scalar-relativistic r2SCAN run on single gas-phase pair of neutral H and As atoms, lowest-energy state found, ratio of the interatomic potential to the unscreened nuclear repulsion (remark: not checked against measurements) finished: screening function at r = 0.25 Å = 0.227, screening function at r = 0.3 Å = 0.177, screening function at r = 0.35 Å = 0.142, screening function at r = 0.4 Å = 0.116, screening function at r = 0.45 Å = 0.0969, screening function at r = 0.5 Å = 0.0815
scalar-relativistic r2SCAN run on single gas-phase pair of neutral N and Ge atoms, lowest-energy state found, ratio of the interatomic potential to the unscreened nuclear repulsion (remark: not checked against measurements) finished: screening function at r = 0.4 Å = 0.110, screening function at r = 0.45 Å = 0.0874, screening function at r = 0.5 Å = 0.0700, screening function at r = 0.6 Å = 0.0466, screening function at r = 0.7 Å = 0.0321, screening function at r = 0.8 Å = 0.0224
scalar-relativistic r2SCAN run on an isolated pair of neutral Al and Se atoms, lowest electronic state found, the interaction energy over the bare nuclei's repulsion (remark: not checked against measurements; the basis may hold a barely bound electron too tightly) finished: screening function at r = 0.6 Å = 0.0490
scalar-relativistic r2SCAN run on single gas-phase pair of neutral Kr and Pb atoms, lowest-energy state found, ratio of the interatomic potential to the unscreened nuclear repulsion (remark: not checked against measurements) finished: screening function at r = 0.8 Å = 0.0129, screening function at r = 0.9 Å = 0.00901, screening function at r = 1 Å = 0.00637